Calculated properties

According to PBE, the point defect Tl_Cd in a sheet of cadmium diiodide (1 in 12) has a VBM depth below vacuum of 5.8 eV.
According to PBE, wurtzite indium monoarsenide(10-10) surface (15.1 Å film) has a VBM depth below vacuum of 4.8 eV. When InAs (F-43m) is measured, the ionisation energy is 5.3 eV (photoemission threshold).
At the PBE level, the (0001) surface of hexagonal-diamond Ge (space group P63/mmc) (6.7 Å film, hydrogen-capped) shows a VBM depth below vacuum of 4.6 eV.
According to PBE, Pb2SSe(100) surface (space group P4/nmm) (8.6 Å film) has a VBM depth below vacuum of 4.5 eV.
According to LDA, Zn2SSe(11-20) surface (space group R3m) (5.8 Å film) has a VBM depth below vacuum of 5.9 eV.
At the PBE0@PBE level, boron nitride(110) surface (space group F-43m) (7.7 Å film) shows a VBM depth below vacuum of 7.9 eV.
At the PBE level, wurtzite zinc monosulfide(11-20) surface (7.7 Å film) shows a VBM depth below vacuum of 6.2 eV. When ZnS (phase not stated) is measured, the ionisation energy is 7.5 eV (photothreshold).
According to HSE06@PBE, the (100) surface of InAl2P3 (space group Cmc21) (17.9 Å film) has a VBM depth below vacuum of 6.1 eV.
At the PBEsol level, hexagonal indium mononitride(10-10) surface (6.1 Å film) shows a VBM depth below vacuum of 5.2 eV.
According to PBEsol, the (001) surface plane of gray tin (elemental tin) (9.8 Å film, hydrogen-capped) has a VBM depth below vacuum of 4.8 eV.
At the PBE level, As2Sb2S3Te3(010) surface (space group C2/m) (6.0 Å film) shows a VBM depth below vacuum of 4.7 eV.
According to HSE06, a 2D form of MoW3P4Br4 (remark: doubtful) has a VBM depth below vacuum of 3.6 eV.
At the SCAN level, B1 lead monoselenide(110) surface (15.4 Å film) shows a VBM depth below vacuum of 4.7 eV.
According to HSE06@PBE, aluminum orthotantalate(010) surface (space group C2/c) (15.0 Å film) has a VBM depth below vacuum of 8.2 eV.
At the HSE06 level, a 2D form of WMoS4 shows a VBM depth below vacuum of 6.4 eV.
At the r2SCAN+rVV10 level, a 2D form of GeSb2SeTe3 (space group R3m) (2 layers) (remark: doubtful: the smearing may have much effect on the result) shows a VBM depth below vacuum of 4.1 eV.